Relaxed structures from a DFT study of these cases:
- bulk wurtzite AlN; stress-free
- bulk hcp Ru; stress-free
- a shorted capacitor of wurtzite AlN (0001) between Ru(0001) electrodes; 8 cation planes thick, hcp Ru strained to fit the film, abrupt single-domain model

They can include metastable forms, forms that only their symmetry keeps from distorting, and reference structures, such as a clean host or a free molecule. Many lattices were held, and may come from another functional. Learned potentials proposed many of the starting structures, and made any amorphous part.

A periodic stack of film and electrode (24 Al, 27 N and 24 Ru atoms), relaxed in r2SCAN+rVV10 with its third lattice vector free:
75
Lattice="0 5.3705 0 -4.651 2.6853 0 0.7915 2.2595 33.7047" pbc="T T T"
N -1.553 2.698 1.884
N -3.1 5.373 1.881
N -0.008 5.374 1.882
Al -3.106 3.585 2.469
Al -0.001 3.585 2.469
Al -1.554 6.275 2.468
N -3.107 3.588 4.363
N -0.004 3.588 4.364
N -1.556 6.274 4.362
Al -1.556 2.693 4.95
Al -3.106 5.378 4.951
Al -0.006 5.379 4.951
N -1.556 2.694 6.844
N -3.106 5.38 6.847
N -0.005 5.38 6.845
Al -3.106 3.588 7.433
Al -0.007 3.59 7.433
Al -1.554 6.275 7.434
N -3.104 3.587 9.329
N -0.005 3.59 9.329
N -1.552 6.275 9.329
Al -1.554 2.694 9.921
Al -3.104 5.379 9.91
Al -0.003 5.379 9.921
N -1.553 2.695 11.82
N -3.103 5.38 11.799
N -0.002 5.379 11.821
Al -3.103 3.6 12.402
Al 0.007 3.583 12.402
Al -1.562 6.27 12.402
N -3.103 3.606 14.297
N 0.013 3.578 14.297
N -1.57 6.264 14.297
Al -1.554 2.692 14.855
Al -3.104 5.378 14.947
Al -0.003 5.378 14.853
N -1.555 2.691 16.722
N -0.005 5.376 16.718
N -3.105 5.375 16.928
Al -3.105 3.508 17.378
Al -0.07 3.623 17.376
Al -1.489 6.31 17.375
N -0.716 3.994 19.155
N -0.834 6.674 19.153
N -3.11 8.12 19.153
Ru 0.011 2.649 20.407
Ru -2.31 4.054 20.404
Ru -0.007 5.369 20.39
Ru -2.363 6.709 20.403
Ru -3.095 5.367 22.549
Ru -0.777 4.007 22.584
Ru -0.792 6.714 22.589
Ru -3.091 8.058 22.585
Ru 0.003 2.674 24.742
Ru -2.332 4.02 24.737
Ru -0.003 5.361 24.66
Ru -2.337 6.701 24.739
Ru -3.092 5.361 26.843
Ru -0.773 4.022 26.862
Ru -0.768 6.693 26.864
Ru -3.108 8.051 26.865
Ru 0.027 2.669 28.993
Ru -2.322 4.017 29.006
Ru -0.012 5.339 28.987
Ru -2.329 6.731 28.993
Ru -2.982 5.43 31.048
Ru -0.771 6.691 31.015
Ru -0.774 3.882 31.065
Ru -3.21 8.12 31.06
N -0.764 3.176 33.133
N -2.321 5.83 33.122
N -3.848 8.524 33.123
Al -0.76 4.953 33.69
Al -2.308 7.629 33.686
Al 0.785 7.632 33.689

A periodic stack of film and electrode (24 Al, 27 N and 24 Ru atoms), relaxed in r2SCAN+rVV10 with its third lattice vector free:
75
Lattice="0 5.3705 0 -4.651 2.6853 0 -2.0923 0.1682 33.9121" pbc="T T T"
Al -4.63 2.721 0.113
Al -3.136 5.342 0.114
N -1.478 2.647 1.758
N -4.686 2.65 1.959
N -3.093 5.421 1.959
Al -3.061 3.559 2.367
Al -1.537 0.922 2.511
Al -4.668 6.242 2.517
N -3.072 3.561 4.314
N -1.537 0.9 4.39
N -4.652 6.247 4.394
Al -4.626 2.682 4.938
Al -3.087 5.346 4.938
Al -1.549 2.681 4.976
N -4.633 2.675 6.84
N -3.088 5.35 6.84
N -1.544 2.675 6.862
Al -1.538 0.878 7.427
Al -3.092 3.568 7.442
Al -4.636 6.253 7.427
N -1.539 0.877 9.326
N -3.09 3.566 9.335
N -4.638 6.251 9.327
Al -4.641 2.669 9.915
Al -1.538 2.668 9.912
Al -3.089 5.356 9.916
N -4.642 2.668 11.811
N -1.54 2.666 11.811
N -3.091 5.354 11.813
Al -1.54 0.876 12.399
Al -3.091 3.563 12.395
Al -4.642 6.249 12.397
N -1.538 0.875 14.299
N -3.09 3.563 14.292
N -4.641 6.25 14.294
Al -4.635 2.668 14.885
Al -1.54 2.668 14.878
Al -3.094 5.352 14.881
N -4.63 2.67 16.792
N -1.54 2.664 16.773
N -3.098 5.354 16.781
Al -1.542 0.863 17.397
Al -3.07 3.572 17.418
Al -4.657 6.252 17.413
Ru -1.605 1.549 19.924
Ru -3.954 2.888 19.889
Ru -1.61 4.248 19.87
Ru -3.945 5.564 19.903
Ru -2.401 2.899 21.982
Ru -4.712 4.236 21.992
Ru -2.362 5.577 21.986
Ru -4.707 6.901 22.001
Ru -1.607 1.553 24.127
Ru -3.937 2.882 24.112
Ru -1.6 4.227 24.109
Ru -3.928 5.58 24.112
Ru -2.373 2.876 26.245
Ru -4.708 4.231 26.228
Ru -2.374 5.578 26.237
Ru -4.698 6.911 26.316
Ru -3.947 2.907 28.384
Ru -6.226 4.202 28.426
Ru -3.927 5.566 28.448
Ru -6.265 6.925 28.36
Ru -2.347 2.891 30.458
Ru -2.361 5.607 30.617
Ru -4.716 6.956 30.619
Ru -4.709 4.342 30.674
N -3.843 2.929 31.693
N -6.344 6.822 31.875
N -3.794 5.824 31.957
N -6.608 6.554 33.246
N -3.673 6.261 33.299
Al -3.694 2.888 33.64
N -5.271 3.798 33.627
